Simulation summary

Calculations on monoclinic Ga$_{2}$AlPAs$_{2}$ [Cm, #8] with SCAN (remark: doubtful) yield a mean electron mass of 0.10 electron masses.
With r²SCAN+SOC, we obtain for rhombohedral ordered YSc$_{0.5}$In$_{0.5}$N$_{2}$ [R$\bar{3}$m, #166] a mean electron mass of 0.42 electron masses.
Calculations on monoclinic SnSi$_{2}$N$_{4}$ [Pm, #6] with r2SCAN yield a mean electron mass of 0.40 electron masses.
With rev-vdW-DF2, we obtain for monoclinic ordered MoS$_{1.5}$Se$_{0.5}$ [P2$_{1}$/m, #11] (remark: doubtful) a mean electron mass of 0.60 electron masses.